Calculated properties

Bi2 Cd1 Se2 Te2 [C2] by HSE06 => theoretical band-gap energy 0.55 eV